Computed values

Within RPBE + transition-state theory with r²SCAN vibrations, Al2Sc intermetallic in Fd-3m (0.2 at% Sc above stoichiometry) (remark: the same calculation in r2SCAN missed its lab check on diffusion in compounds; a lower path may exist) is found to have an activation energy for net-transport (not tracer) diffusion of Sc at 300 °C of 1.45 eV, a lg D of Sc at 100 °C, mass-transport diffusivity rather than tracer diffusivity, D in cm² s⁻¹ of -24.1, a lg D of Sc at 300 °C, mass-transport diffusivity rather than tracer diffusivity, D in cm² s⁻¹ of -17.3 and a lg D of Sc at 400 °C, mass-transport diffusivity rather than tracer diffusivity, D in cm² s⁻¹ of -15.4.

Within PBEsol + transition-state theory with r²SCAN vibrations, ScSi in Cmcm (stoichiometric crystal) (remark: the same calculation in r2SCAN missed its lab check on diffusion in compounds; a lower path may exist) is found to have an Arrhenius activation energy of the a-axis net-transport diffusion coefficient (not the tracer one) of Sc at 300 °C of 4.50 eV, a log₁₀ of the a-axis Sc diffusivity for net mass transport (not the tracer diffusivity) in cm²/s at 100 °C of -61.2, a log₁₀ of the a-axis Sc diffusivity for net mass transport (not the tracer diffusivity) in cm²/s at 300 °C of -40.0 and a log₁₀ of the a-axis Sc diffusivity for net mass transport (not the tracer diffusivity) in cm²/s at 400 °C of -34.1.

ScAl intermetallic in Pm-3m (stoichiometric composition) was studied in r²SCAN + transition-state theory with r²SCAN vibrations (remark: this method missed its lab check on diffusion in compounds; a lower path may exist), where its activation energy for net-transport (not tracer) diffusion of Sc at 300 °C equals 2.30 eV, its lg D of Sc at 100 °C, mass-transport diffusivity rather than tracer diffusivity, D in cm² s⁻¹ equals -32.1, its lg D of Sc at 300 °C, mass-transport diffusivity rather than tracer diffusivity, D in cm² s⁻¹ equals -21.2, its lg D of Sc at 400 °C, mass-transport diffusivity rather than tracer diffusivity, D in cm² s⁻¹ equals -18.2, its diffusion prefactor D0 for net transport of scandium, not tracer equals 0.1 cm²/s and its activation volume for net-transport (non-tracer) diffusion of Sc equals 1.08 atomic volumes.